Computed values

Q: What does LDA give for Ag2ZrCl6 in R-3 (-1% biaxial strain in the (0001) plane)?
A: The energy relative to the unstrained cell is 0.634 meV/atom and the mean in-plane stress, positive in tension is -0.462 GPa.

Task: estimate the CHGNet 0.3.0+D3(BJ) (machine-learned potential) result for sphalerite ZnTe (uniaxial [110] strain of +2.4%, laterally clamped).
Answer: energy relative to the unstrained cell 2.343 meV/atom and uniaxial stress, positive in tension 1.096 GPa